Calculated properties

Q: What does LDA give for C9H5F3MoO3 [P1, no. 1] (remark: doubtful)?
A: The average electron effective mass is 8.49 m0.

Q: What does PBEsol give for SnSi4O9 [C2, no. 5] (at a pressure of 1.5 GPa) (remark: doubtful)?
A: The average electron effective mass is 1.52 m0.

Task: estimate the r2SCAN+D3(BJ) result for C4H12Ag2N4O8Pt [P21/c].
Answer: average electron effective mass 1.99 m0

Q: What does LDA give for AsIn2AlO6 [R3, no. 146]?
A: The average electron effective mass is 1.60 m0.